Calculated properties

BeCd₃TeS₃ (space group Amm2, orthorhombic), in the unit cell of BeHg₃TeS₃ by PBEsol → median energy of the optical transitions 5.125 eV
GdF₃ (space group P6₃/m, hexagonal) by r²SCAN → shear modulus (Hill average) 33.47 GPa, Young's modulus (Hill average) 86.58 GPa, elastic constant C11 89.48 GPa, elastic constant C12 51.84 GPa, elastic constant C13 47.97 GPa, elastic constant C33 176.9 GPa
PdIn (space group Pm3̄m, cubic), ε_biax = +3% in the (111) plane, all other strains zero by HSE06 → calculated band gap 0.00 eV [observed: unstrained PdIn (B2, Pm-3m): band gap 0 eV (a metal, no gap)]
C₁₈H₄Cl₄As₄S₄ (space group P1̄, triclinic), +1.5% [001] uniaxial strain by r2SCAN+D4 → mean electron mass 2.55 electron masses
Mg₃LiAg₂ (space group P4/mmm, tetragonal) by SevenNet-0 (machine-learned potential) → bulk modulus 44 GPa
Nb₇Co (space group Pm3̄, cubic) by MACE-MPA-0 (machine-learned potential) → energy of formation 0.06 eV per atom
AuPd₂CuSn₂ (space group P3m1, trigonal), +1% [11̄00] uniaxial strain by AM05+SOC → calculated band gap 0.00 eV
MnRu3Co (space group I4mm) by r²SCAN (remark: not the ground state; doubtful) → density of states within about 0.2 eV of the Fermi level 1.011 states/eV per atom, spin polarisation near the Fermi level 5.03 %, largest spin moment on one atom 3.705 μB
Fe₂Pt₂PdNi (space group P4mm, tetragonal) by EAM (force field) → volume 12.9 Å³ per atom
monoclinic BiMnO₃ (space group C2/c, monoclinic), in the ferromagnetic phase by TASK → density of states within about 0.4 eV of the Fermi level 0.099 states/eV per atom, spin polarisation near the Fermi level 100 %, largest spin moment on one atom 4.210 μB [observed: BiMnO3 (monoclinic perovskite, C2): ordered moment 3.2 μB (for Mn, 20 K, neutron powder diffraction)]
FeNbF₆ (space group Fm3̄m, cubic) by PBEsol → energy of formation -2.58 eV per atom
Ba₂Si₃O₈ (space group P2₁, monoclinic), -0.75% isotropic strain within the (001) plane by GW (G₀W₀@PBEsol) → calculated smallest direct gap 6.744 eV
Ca₄Rh₂Au₂CN (space group I4/mmm, tetragonal), in the unit cell of Sr₄Rh₂Au₂CN by r2SCAN+SOC → density of states within about 0.2 eV of the Fermi level 0.311 states/eV per atom
In4Sn4Bi3Sb (space group P-43m), at 2 GPa by r²SCAN (remark: doubtful) → density of states within about 0.4 eV of the Fermi level 0.318 states/eV per atom
SnPtTe4 (space group Imma) by LDA+SOC (remark: doubtful) → density of states within about 0.4 eV of the Fermi level 0.441 states/eV per atom
Pt4CoAl5 (space group P4/mmm), +4.5% shear strain between [001] and [100] by BLYP → density of states within about 0.2 eV of the Fermi level 0.367 states/eV per atom, spin polarisation near the Fermi level 1.70 %, largest spin moment on one atom 0.686 μB